The (100) surface of Sn2SiGe3 (I-4m2) (8.4 Å film, hydrogen-capped) was studied in HSE06 (remark: doubtful: this k-mesh is coarse for a metal), where its VBM depth below vacuum equals 4.67 eV.